First-principles data

crystal  space group  case  theory  result
AlNb₂TiC₃  R3m, No. 160  -  r2SCAN+SOC  mean density of states in a window of roughly ±0.2 eV centred on EF 0.625 states/eV per atom
BiMgIn  F-43m, No. 216  3 GPa  DFT-r2SCAN  mean density of states in a window of roughly ±0.2 eV centred on EF 0.271 states/eV per atom; average vF 7.278 10⁵ m/s
AlZnCuBa  R3m, No. 160  -  DFT (LDA)  mean density of states in a window of roughly ±0.2 eV centred on EF 0.579 states/eV per atom; average vF 4.675 10⁵ m/s
WTiSeTe₃  P3m1, No. 156  -  MS1  mean density of states in a window of roughly ±0.2 eV centred on EF 0.226 states/eV per atom
GaInTe  P3m1, No. 156  uniaxially strained by +2% along [0001], zero transverse strain  vdW-DF3-opt2  mean density of states in a window of roughly ±0.2 eV centred on EF 0.267 states/eV per atom; average vF 7.415 10⁵ m/s
In₄La₄SeS  C2/m, No. 12  -  SG4  mean density of states in a window of roughly ±0.2 eV centred on EF 0.302 states/eV per atom
Ti₃S₃Se₂Te  R3, No. 146  0.5 GPa  vdW-DF-C09  mean density of states in a window of roughly ±0.2 eV centred on EF 0.341 states/eV per atom
CrTa₅  P4/mmm, No. 123  -  PBEsol+SOC  mean density of states in a window of roughly ±0.2 eV centred on EF 1.276 states/eV per atom
Al₂PdNiTa₂  C2/m, No. 12  -  DFT-PBEsol  mean density of states in a window of roughly ±0.2 eV centred on EF 0.782 states/eV per atom; arithmetic mean of the Voigt and Reuss shear moduli 119.1 GPa; Hill-averaged Young's modulus 298.6 GPa; Poisson's ratio νH in the Hill approximation 0.254; longitudinal sound velocity vl (polycrystalline) 5.698 km s⁻¹; shear sound speed (polycrystalline) 3.274 km s⁻¹
Co4Ti3Al  Im-3m  -  PBEsol+SOC  mean density of states in a window of roughly ±0.2 eV centred on EF 0.857 states/eV per atom; maximum site-projected spin moment 0.638 Bohr magnetons; maximum absolute site-resolved orbital moment m_orb 0.021 Bohr magnetons
GaHf₂  I4/mmm, No. 139  cell parameters taken from Ti₂Ga  N12  mean density of states in a window of roughly ±0.2 eV centred on EF 0.729 states/eV per atom; average vF 4.267 10⁵ m/s
TiW₂Si₂C₅  R3m, No. 160  +1% [0001] uniaxial strain  HSE12s+SOC  mean density of states in a window of roughly ±0.2 eV centred on EF 0.277 states/eV per atom